formula  system  theory  remark  migration energy at +2% biaxial strain in the (001) plane for the most favorable orientation [eV]
cubic GaAs  migration of the K interstitial, path: the lowest for long-range travel, charge +1  DFT-r2SCAN  it may have changed its form; this method missed its lab check  1.217